{"formula": "Y₂Ti₂O₅S₂ (YTOS)", "sg": "I4/mmm", "case": "at a pressure of 4 GPa", "xc": "DFT (PBEsol)", "remark": "doubtful", "mean electronic relative permittivity": 6.928, "long-wavelength refractive index (mean over directions)": 2.632}
{"formula": "Y₃ScO₆", "sg": "R3", "xc": "MACE-MPA-0 (machine-learned potential)", "volume [Å³/atom]": 14.1}
{"formula": "In₅PAs₄", "sg": "I4̄", "xc": "PBE+D3(BJ)", "volume [Å³/atom]": 28.2}
{"formula": "CsSnBrI₂ perovskite", "sg": "P4/mmm", "case": "+1.5% (001) biaxial strain", "xc": "rev-vdW-DF2", "remark": "doubtful", "energy relative to the unstrained cell [meV/atom]": 2.772}
{"formula": "BaSrPb2O6", "sg": "Fm-3m", "xc": "MACE-MPA-0 (machine-learned potential)", "shear modulus (Hill average) [GPa]": 54.71, "Young's modulus (Hill average) [GPa]": 139.6, "elastic constant C11 [GPa]": 203.5, "elastic constant C12 [GPa]": 53.74, "elastic constant C44 [GPa]": 44.26, "Poisson's ratio (Hill average)": 0.276}
{"formula": "Zr2PbO3", "sg": "P-6m2", "xc": "PW91", "remark": "doubtful: it includes the strain energy of another functional's geometry", "formation energy [eV/atom]": -2.12}
{"formula": "CdInAlO₄", "sg": "R3m", "case": "-1.6% (112̄0) biaxial strain", "xc": "MACE-MPA-0+D3(BJ) (machine-learned potential)", "energy relative to the unstrained cell [meV/atom]": 4.675, "mean in-plane stress, positive in tension [GPa]": -3.734}
{"formula": "NbP (niobium phosphide)", "sg": "P6̄m2", "xc": "rSCAN", "formation energy [eV/atom]": -1.13}